Simulation summary

r²SCAN+rVV10 predicts that the etch step (*O)3SiF + HCl(g) → (*O)2SiClF + *OH (HCl breaking the Si-O back bond) on α-cristobalite SiO2(101) surface with 4.9 NH2 groups per nm² (cell area 1.63 nm²) (remark: not checked against measurements; a proton is already shared or passed in the adsorbed state; the surface is metastable, as it has a lower form) has an initial-state adsorption energy E_ad (negative for binding) of -0.72 eV.